Calculated properties

r²SCAN gives an O atom (bonded to 2 In and 2 Zn at 1.91 to 2.28 Å) in amorphous InGaZnO4 (defect-free, quenched sample 6) (remark: such values missed their lab check; a learned potential made the glass) a NQCC C_Q for ¹⁷O of -2.74 MHz and a quadrupolar asymmetry of 0.61. r²SCAN gives an O atom (bonded to 2 In and 2 Ga; 3.88 Å from the defect) at interstitial H (charge -1; as a hydroxyl; nearest metals In at 2.8 Å, In at 2.8 Å, In at 2.9 Å, In at 3.0 Å and In at 3.1 Å) in amorphous 2:1:1 indium-gallium-zinc oxide (remark: such values missed their lab check; a learned potential made the glass; it may ionize in a larger cell; metals trap two of the electrons, and in HSE06 such forms are almost never as stable as charge +1; includes a lasting rearrangement of the glass) a NQCC C_Q for ¹⁷O of -3.54 MHz and a quadrupolar asymmetry of 0.13. r²SCAN with semicore states predicts that an O atom (bonded to 1 Ga and 3 Zn at 1.88 to 2.16 Å) in amorphous In-Ga-Zn oxide (In:Ga:Zn = 1:3:6) (defect-free, quenched sample 2) (remark: such values missed their lab check; a learned potential made the glass; the sign means little, as η is near 1) has a NQCC C_Q for ¹⁷O of -2.09 MHz. r²SCAN gives an O atom (bonded to 1 Ga and 2 Zn; 3.71 Å from the defect) at interstitial H (charge -1; as a hydroxyl; nearest metals Ga at 2.3 Å, Zn at 2.4 Å, Zn at 2.5 Å, Zn at 2.5 Å and In at 3.1 Å) in amorphous In-Ga-Zn oxide (In:Ga:Zn = 1:1:2) (remark: such values missed their lab check; a learned potential made the glass; it may ionize in a larger cell; metals trap two of the electrons, and in HSE06 such forms are almost never as stable as charge +1) a NQCC C_Q for ¹⁷O of 5.05 MHz and a quadrupolar asymmetry of 0.47.